Simulation summary

Mn2Ti3AlS8 [R-3m] / LDA / D(E) averaged from about 0.4 eV below to about 0.4 eV above E_F 0.632 states/eV per atom / spin polarization P close to the Fermi level -40.79 % / largest local spin magnetic moment μ_spin 4.422 Bohr magnetons
NbCo [Pnma] / HISS / D(E) averaged from about 0.4 eV below to about 0.4 eV above E_F 0.617 states/eV per atom / ΔE relative to Pmma 20.34 meV per atom
FePd4Zn [P4/mmm], +3.6% shear strain between [110] and [001] / r2SCAN (remark: not the ground state) / D(E) averaged from about 0.4 eV below to about 0.4 eV above E_F 0.522 states/eV per atom / largest local spin magnetic moment μ_spin 3.386 Bohr magnetons
K2AgYb3S6 [C2/m] / PBEsol (remark: doubtful: a missing or small moment may come from starting with too little spin, or none) / D(E) averaged from about 0.4 eV below to about 0.4 eV above E_F 3.030 states/eV per atom
Ag4Sn3Se8 [R-3m], -2.4% biaxial strain in the (11-20) plane / r2SCAN / D(E) averaged from about 0.4 eV below to about 0.4 eV above E_F 0.260 states/eV per atom / strain energy 8.485 meV per atom / avg. in-plane stress (+ = tension) -2.252 GPa
Nb3VO8 [Pmmm] / r2SCAN / D(E) averaged from about 0.4 eV below to about 0.4 eV above E_F 0.401 states/eV per atom / spin polarization P close to the Fermi level 46.43 % / largest local spin magnetic moment μ_spin 2.011 Bohr magnetons
LaOsAl4 [Pmma], +1.2% biaxial strain in the (010) plane / BEEF-vdW / D(E) averaged from about 0.4 eV below to about 0.4 eV above E_F 0.427 states/eV per atom / avg. in-plane stress (+ = tension) 1.691 GPa
Y3ScS4 [Pm-3m] / optPBE-vdW / D(E) averaged from about 0.4 eV below to about 0.4 eV above E_F 0.505 states/eV per atom
C13H6Se12 [P-1], on the lattice of C13H6S12 / r2SCAN+D3(BJ) / D(E) averaged from about 0.4 eV below to about 0.4 eV above E_F 0.052 states/eV per atom
Pt3O8 [R-3], +2% biaxial strain in the (0001) plane, other dimensions held / revTPSS / D(E) averaged from about 0.4 eV below to about 0.4 eV above E_F 0.663 states/eV per atom
Sc8Fe3RuPd4 [I4/mmm], +1% uniaxial strain along [001], other dimensions held / r2SCAN / D(E) averaged from about 0.4 eV below to about 0.4 eV above E_F 0.339 states/eV per atom / strain energy 0.966 meV per atom / tension-positive uniaxial stress 2.150 GPa
Fe5Co2Ni5 [C2/m], +2.25% shear strain between [010] and [001] / HSE06 / D(E) averaged from about 0.4 eV below to about 0.4 eV above E_F 0.302 states/eV per atom / spin polarization P close to the Fermi level -32.65 % / largest local spin magnetic moment μ_spin 3.323 Bohr magnetons
BaNbP2O8 [P-3m1], +1.12% shear strain between [0001] and [1-100] / r2SCAN (remark: doubtful: a missing or small moment may come from starting with too little spin, or none) / D(E) averaged from about 0.4 eV below to about 0.4 eV above E_F 0.383 states/eV per atom
Ba2Mg6Si2Ge [Ima2] / LDA / D(E) averaged from about 0.4 eV below to about 0.4 eV above E_F 0.387 states/eV per atom
ordered HfPtZn0.75Cd0.25 [P-1], +1.2% biaxial strain in the (010) plane / r2SCAN / D(E) averaged from about 0.4 eV below to about 0.4 eV above E_F 0.385 states/eV per atom / strain energy 4.283 meV per atom / avg. in-plane stress (+ = tension) 3.353 GPa
CoPt3Al12 [P4/mmm], -2.25% biaxial strain in the (001) plane, other dimensions held / PBEsol / D(E) averaged from about 0.4 eV below to about 0.4 eV above E_F 0.397 states/eV per atom / avg. in-plane stress (+ = tension) -8.431 GPa